DFT results

compound; space group; case; functional; remark; result; experimental value
MgBa2SO6; Fm-3m; on the lattice of Sr2MgSO6; DFT-PBEsol; without LO-TO splitting; highest zone-center phonon frequency 760 cm⁻¹; -
In5PdY3; P-62m; -; hybrid DFT (HSE06); -; "density of states within about 0.2 eV of the Fermi level 0.247 states/eV per atom; shear modulus (Hill average) 50.88 GPa; Young's modulus (Hill average) 124.7 GPa; elastic constant C11 134.6 GPa; elastic constant C12 43.38 GPa; elastic constant C13 49.88 GPa"; -
Ni3Pt4Pd; I4/mmm; +1.5% biaxial strain in the (110) plane, other dimensions held; DFT-PBEsol; -; "density of states within about 0.2 eV of the Fermi level 1.529 states/eV per atom; spin polarisation near the Fermi level -38.42 %; largest spin moment on one atom 0.786 μB; energy relative to the unstrained cell 9.741 meV/atom; mean in-plane stress, positive in tension 7.574 GPa"; -
ZnInPSe; R3m; -; MACE-MPA-0+D3(BJ) (machine-learned potential); -; bulk modulus 67 GPa; -
PdSe; P63/mmc; -; SCAN; -; calculated band gap 0.00 eV; PdSe (P42/m): band gap 0.2 eV (thermal gap)
Ge2SnS3; P-3m1; -; DFT-PBEsol; -; volume 20.5 Å³ per atom; -
Na2N2F; C2/m; -; DFT-PBEsol; -; density of states within about 0.2 eV of the Fermi level 0.353 states/eV per atom; -
PbCaLi2Cl6; R3; -; hybrid DFT (HSE06); -; calculated band gap 5.28 eV; -
Pt2Ti2Se5Te3; Pm; -; rev-vdW-DF2; -; mean distance from the Ti site to its 8 nearest neighbours 2.772 Å; -
Zn2BaSi; Cmcm; -; DFT-PBEsol; -; bulk modulus 51 GPa; -
NiCo; P-3m1; -; PBEsol+DMFT; -; "largest lasting moment of a d shell in the paramagnet 0.796 μB; largest instantaneous moment of a d shell 1.624 μB; mass enhancement of the quasiparticles 2.189"; -
GaSc3Y2N6; P4mm; at 5 GPa; hybrid DFT (HSE06); -; calculated smallest direct gap 1.208 eV; -
LuNaTe2; P63/mmc; -; DFT-PBEsol; -; "hole mass (harmonic mean over directions) 0.295 m_e; shear modulus (Hill average) 15.58 GPa; Young's modulus (Hill average) 40.44 GPa; elastic constant C11 66.12 GPa; elastic constant C12 19.98 GPa"; -
double perovskite OsCuBa2O6; -; -3% biaxial strain in the (001) plane; SevenNet-l3i5 (machine-learned potential); doubtful; "energy relative to the unstrained cell 3.513 meV/atom; mean in-plane stress, positive in tension -1.029 GPa"; -
ZnHgMg2S4; I-42m; -; vdW-DF-cx; -; hole mass (harmonic mean over directions) 0.457 m_e; -
Ta2In; I4/mmm; -; DFT (r2SCAN); -; bulk modulus 154 GPa; -
S; Pnnm; -; HSE06+D3(BJ); -; calculated band gap 3.21 eV; S (Fddd): band gap 2.65 eV (direct)
Mo4Bi3AlN12; C2; -; hybrid DFT (HSE06); -; volume 14.5 Å³ per atom; -
Co2ZrSb2; P-3m1; at 1.5 GPa; PBEsol+DMFT; -; "largest lasting moment of a d shell in the paramagnet 0.184 μB; largest instantaneous moment of a d shell 1.387 μB; mass enhancement of the quasiparticles 1.341"; -
AuSi2; Pbca; +4.5% shear strain between [100] and [001]; MACE-MPA-0 (machine-learned potential); -; "energy relative to the unstrained cell -8.233 meV/atom; shear stress 0.691 GPa"; -
ZnAu2Ti; P4/mmm; on the lattice of TiAu2Al; DFT-PBEsol; -; calculated band gap 0.00 eV; -
TiS; P-6m2; -; PET-OMat-S (machine-learned potential); -; "elastic constant C44 145.1 GPa; Poisson's ratio (Hill average) 0.198; longitudinal speed of sound in a polycrystal 7.890 km/s; transverse speed of sound in a polycrystal 4.840 km/s; elastic Debye temperature 646.1 K"; -
C9H5N; P-1; at 2 GPa; PET-OMat-S+D3(BJ) (machine-learned potential); without LO-TO splitting; highest zone-center phonon frequency 3160 cm⁻¹; -
PtZr2S6; P-31m; +2% biaxial strain in the (0001) plane; vdW-DF3-opt1; -; "energy relative to the unstrained cell 6.198 meV/atom; mean in-plane stress, positive in tension 2.336 GPa"; -